Computed values

At the PBEsol level, the (110) surface of Co2GaAl in Fm-3m (8.0 Å film) shows a specific surface energy of 2.10 J m-2.
At the r2SCAN level, the (100) face of SrAu2Sn2 intermetallic in P2_1/m, no. 11 (9.5 Å film) shows a specific surface energy of 0.66 J m-2.
At the PBEsol level, the (010) face of Ba6IrO2 (barium iridium oxide) in C2/m, no. 12 (4.4 Å film) shows a specific surface energy of 0.37 J m-2.
At the r2SCAN level, the alpha-magnesium sesquicarbide(100) surface (15.8 Å film) shows a specific surface energy of 1.53 J m-2.
At the PBEsol level, the (010) face of Cs2AuCdO (cesium gold cadmium oxide) in P2_1/m, no. 11 (7.3 Å film) shows a specific surface energy of 0.31 J m-2.
According to r2SCAN, the (11-20) face of NiCu3Al6 intermetallic in P3m1, no. 156 (8.2 Å film) has a specific surface energy of 1.29 J m-2.
According to PBEsol, the (001) face of Pt5Pd4 intermetallic in Immm, no. 71 (17.5 Å film) has a specific surface energy of 2.16 J m-2.
At the r²SCAN+SOC level, the (101) face of BaMgAu intermetallic in P4/nmm, no. 129 (4.0 Å film) shows a specific surface energy of 0.66 J m-2.